orthorhombic LaAu (2 1 0) surface in Pnma, orthorhombic by r²SCAN -> surface energy σ 0.8 J m⁻²
orthorhombic ZrRhCu (0 0 1) surface in Cmcm, orthorhombic by r²SCAN -> surface energy σ 1.9 J m⁻²
Zr$_{2}$InC MAX phase (20-21) surface in P6$_{3}$/mmc, hexagonal by r²SCAN -> surface energy σ 1.8 J m⁻²
hexagonal La$_{5}$Ge$_{3}$ (10-12) surface in P6$_{3}$/mcm, hexagonal by r²SCAN -> surface energy σ 0.8 J m⁻²
monoclinic BiSnSe$_{2}$Br (2 0 1) surface in C2/m, monoclinic by r²SCAN+rVV10 -> surface energy σ 0.2 J m⁻²
cubic Ca$_{6}$Sn$_{2}$O (3 1 1) surface in Fm-3m, cubic by r²SCAN -> surface energy σ 0.8 J m⁻²
monoclinic LaBiO$_{4}$ (1 1 0) surface in P2$_{1}$/c, monoclinic by r²SCAN+rVV10 -> surface energy σ 0.9 J m⁻²
cubic Sc$_{4}$Rh$_{7}$Ge$_{6}$ (1 1 0) surface in Im-3m, cubic by r²SCAN -> surface energy σ 1.8 J m⁻²
cubic Na$_{23}$Ba$_{6}$Ag (1 1 0) surface in Fm-3m, cubic by r²SCAN -> surface energy σ 0.3 J m⁻²
LiTmTe2 in P-3m1, (0001) surface by r²SCAN+rVV10 -> surface energy σ 0.5 J m⁻²
trigonal Sc$_{6}$O (2-1-11) surface in P-31m, trigonal by GGA-PBEsol -> surface energy σ 1.3 J m⁻²
PrNi2P2 in I4/mmm, (101) surface, no spin by r²SCAN -> surface energy σ 1.2 J m⁻²
face-centered cubic platinum (2 1 1) surface by r²SCAN -> surface energy σ 1.9 J m⁻²; vs experiment: Pt (Fm-3m): mean surface energy = 2.28 J/m² (at the melting point)
monoclinic aluminum tantalate (0 1 0) surface in C2/m, monoclinic by r²SCAN+rVV10 -> surface energy σ 1.3 J m⁻²
orthorhombic GdHg$_{5}$ (0 1 0) surface in Cmmm, orthorhombic by r²SCAN -> surface energy σ 0.4 J m⁻²
orthorhombic ZrSe$_{5}$ (0 4 1) surface in Cmcm, orthorhombic by r²SCAN+D4 -> surface energy σ 0.2 J m⁻²